HSE06 hybrid DFT run on Nb2Mo4IrAl [Pm], neutral niobium-on-iridium antisite defect, 32 atoms per supercell finished: near-Fermi-level density of states (DOS, window half-width ≈ 0.4 eV) = 0.718 states/eV per atom
HSE06 hybrid DFT run on double perovskite Ca2FeOsO6, (010) face, 11.0 Å thick (remark: doubtful) finished: valence band maximum below the vacuum level = 5.91 eV
HISS run on BaCa3Pd, (10-10) film, about 14 Å thick (on the ordered crystal's own axes), with Sr for the outermost Ba finished: work function φ = 2.75 eV
HSE12 run on barite (BaSO4), (001) face, 10.7 Å thick finished: calculated direct band gap = 7.273 eV
DFT (PBEsol) run on YPt5Pd2 [Pbam] finished: near-Fermi-level density of states (DOS, window half-width ≈ 0.4 eV) = 1.049 states/eV per atom
r2SCAN meta-GGA run on CrP2 [C2/m], (100) surface, 7.1 Å film finished: work function φ = 4.71 eV
DFT (PBEsol) run on LaAgGa2Al [I-4m2], (100) face, 8.5 Å thick finished: near-Fermi-level density of states (DOS, window half-width ≈ 0.2 eV) = 0.521 states/eV per atom
rSCAN run on K2Cr2O7 [C2/c], V substituting for Cr, 1 in 8 finished: total spin magnetic moment of the cell = 1 Bohr magnetons, largest on-site spin moment = 0.692 Bohr magnetons
r2SCAN meta-GGA run on Mg2NiAg [Fm-3m], (110) surface, 8.9 Å film finished: γ_surf = 1.09 J m⁻²
r2SCAN meta-GGA run on Hf3FeCo2 [P-3m1], neutral hafnium-on-cobalt antisite defect (site 2 of 3), 36 atoms per supercell finished: near-Fermi-level density of states (DOS, window half-width ≈ 0.4 eV) = 0.530 states/eV per atom, spin polarization around the Fermi energy = 39.53 %, total spin magnetic moment of the cell = 13.8 Bohr magnetons, largest on-site spin moment = 1.322 Bohr magnetons
r²SCAN+rVV10 run on VNiGa [P63/mmc], neutral gallium-on-nickel antisite defect, 36-atom simulation cell, with respect to the elemental phases (remark: doubtful) finished: formation enthalpy = 0.69 eV
DFT (PBEsol) run on MnAsSe [P21/c], (001) face, 8.0 Å thick finished: average nearest-neighbor distance = 2.298 Å, geometric slab thickness excluding atomic radii = 6.464 Å, minimum distance between any two atoms = 2.260 Å
r2SCAN meta-GGA run on Pt2PdNi6 [P42/mnm] finished: shear sound speed (polycrystalline) = 2.602 km/s, Debye temperature from elastic wave velocities = 376.1 K
DFT (PBEsol) run on CaGeO3 wollastonite [P-1], S substituting for O (site 8 of 9), 1 in 18 finished: substitution energy = 2.99 eV
DFT-LDA run on Cs2SnHgBr6 [Fm-3m], neutral tin-site vacancy, 40 atoms per supercell finished: largest on-site spin moment = 0.000 Bohr magnetons
DFT (PBEsol) run on Rh4Co [I4/m], neutral cobalt-site vacancy, cobalt-rich, 30 atoms/cell finished: formation enthalpy = 1.66 eV